First-principles data

tetragonal Sn2SiGe3 (I-4m2), (100) slab, hydrogen-terminated film, 6.3 Å thick by HSE06 => calculated electronic band gap 1.44 eV
Ti2B (C2/m) by HISS => calculated electronic band gap 0.00 eV
triclinic ordered Cs1.5Rb0.5Cd2OSe2 (P1) by HSE06 => calculated electronic band gap 2.48 eV
In2Al2AsSb3 (P1), (010) surface, 11.0 Å film by optPBE-vdW => calculated electronic band gap 0.68 eV